| Crystal | Case | Functional | Result |
|---|---|---|---|
| alpha-GaN | calcium-on-gallium substitution adjacent to a manganese-on-gallium substitution, charge 0, spin 3/2, about Cs symmetry, nucleus: Ga with 4 N at 1.94 to 2.03 Å, 3.15 Å from the atom with the most spin | HSE06 | quadrupole coupling eQVzz/h of ⁶⁹Ga 20.0 MHz; field-gradient asymmetry η 0.04; net spin on the atom (in its Voronoi cell) 0.005 electrons; net s spin on the atom (in its PAW sphere) 0.003 electrons; net p spin on the atom (in its PAW sphere) 0.003 electrons; net d spin on the atom (in its PAW sphere) -0.001 electrons |
| monoclinic Ga<sub>2</sub>O<sub>3</sub> | mercury-on-gallium substitution, charge +1, spin 1, on the Ga site with 6 O at a mean 2.00 Å, about Cs symmetry, nucleus: Ga with 6 O at 1.91 to 2.13 Å, 3.19 Å from the atom with the most spin, mean of 2 alike | HSE06 | quadrupole coupling eQVzz/h of ⁶⁹Ga 13.7 MHz; field-gradient asymmetry η 0.33; net spin on the atom (in its Voronoi cell) -0.004 electrons; net s spin on the atom (in its PAW sphere) -0.002 electrons; net p spin on the atom (in its PAW sphere) -0.003 electrons |